{"compound": "BiSeO", "space_group": "I4/mmm", "method": "HSE06", "remark": "doubtful: it includes the strain energy of another functional's geometry", "E_form [eV per atom]": -0.75}
{"compound": "BaAl2Si2", "space_group": "P-3m1", "method": "SCAN+rVV10", "remark": "doubtful: it includes the strain energy of another functional's geometry", "E_form [eV per atom]": -0.33}
{"compound": "Mg2Hg3Te5", "space_group": "I-4m2", "method": "PBEsol", "E_form [eV per atom]": -0.41}
{"compound": "AgIn2Ga3S4Se4", "space_group": "P2", "method": "r²SCAN+D3(BJ)-ATM", "E_form [eV per atom]": -0.70}